First-principles data

Ce2Pt2Cd in P4/mbm
functional: DFT (r2SCAN)
average Bader volume per Ce atom: 20.3 Å³
average Bader volume per Pt atom: 26.1 Å³
average Bader volume per Cd atom: 25.1 Å³

trigonal Cr₂C (dichromium carbide) in P-3m1
functional: DFT (r2SCAN)
intensity reflection coefficient at 450 nm: 56 %
intensity reflection coefficient at 550 nm: 61 %
intensity reflection coefficient at 633 nm: 59 %
intensity reflection coefficient at 650 nm: 58 %

hexagonal MnRhSn in P6₃/mmc
functional: DFT (r2SCAN)
width of the hyperbolic region: 0.00 eV
mean imaginary dielectric constant ε₂ due to interband transitions at wavelengths of 800 to 2500 nm: 13

monoclinic Hg₃GaBr in C2
functional: r²SCAN+rVV10
resistivity × MFP, worst axis: 71.8 ×10⁻¹⁶ Ω m²